{"formula": "ilmenite-type ZnTiO3", "sg": "R-3", "case": "Al on Zn's site", "xc": "HSE", "remark": "further charges may be stable", "E_ZPL (hole capture, initial charge 0) [eV]": 4.08, "E_rel (h⁺ capture at q = 0) [eV]": 0.94, "⟨ħω⟩ (h⁺ capture, initial q = 0) [meV]": 73, "S (Huang–Rhys, lower bound) for h⁺ capture at q = 0": 13.0, "classical barrier for nonradiative hole capture in charge state 0 [eV]": 2.61, "emission peak energy for radiative hole capture in charge state 0 [eV]": 3.14}
{"formula": "SrVO2(SeO3)F", "sg": "Pbca", "case": "interstitial H", "xc": "r2SCAN with HSE06 band edges", "remark": "further charges may be stable", "E_ZPL (hole capture, initial charge 0) [eV]": 2.44, "E_rel (h⁺ capture at q = 0) [eV]": 0.80, "⟨ħω⟩ (h⁺ capture, initial q = 0) [meV]": 91, "S (Huang–Rhys, lower bound) for h⁺ capture at q = 0": 8.8, "classical barrier for nonradiative hole capture in charge state 0 [eV]": 0.83, "emission peak energy for radiative hole capture in charge state 0 [eV]": 1.64}
{"formula": "wurtz-stannite Li2CdSiS4", "case": "phosphorus on the silicon site", "xc": "r2SCAN with HSE06 band edges", "E_ZPL (hole capture, initial charge -1) [eV]": 2.76, "E_rel (h⁺ capture at q = -1) [eV]": 1.58, "⟨ħω⟩ (h⁺ capture, initial q = -1) [meV]": 17, "S (Huang–Rhys, lower bound) for h⁺ capture at q = -1": 91.9, "classical barrier for nonradiative hole capture in charge state -1 [eV]": 0.22, "emission peak energy for radiative hole capture in charge state -1 [eV]": 1.18}
{"formula": "ZnO", "case": "lithium on the zinc site", "xc": "DD-RSH-CAM", "remark": "further charges may be stable", "ZPL position for electron capture by a center of charge 0 [eV]": 2.50, "lattice reorganization energy λ (e⁻ capture, initial q = 0) [eV]": 1.34, "mean phonon energy ħω for electron capture at q = 0 [meV]": 44, "lower bound on the HR factor for electron capture at charge 0": 30.6, "classical electron capture barrier ΔEb (initial charge 0) [eV]": 0.25, "PL peak position for radiative electron capture by the 0 charge state [eV]": 1.16}